DFT results

[PBEsol on HSE06 geometries] cubic yttrium oxide (Ia3̄, No. 206), antimony incorporated on the yttrium sublattice, charge -3, spin 1/2, on the Y site with 6 O at a mean 2.28 Å, about C2 symmetry, nucleus: Y with 6 O at 2.19 to 2.35 Å, 5.85 Å from the atom with the most spin, mean of 2 alike (remark: this charge is never the stable one; the isotropic part lacks core polarization): isotropic HFCC of ⁸⁹Y = -5.33 MHz, A_dip(⁸⁹Y) (A∥ = A_iso + 2A_dip) = -0.23 MHz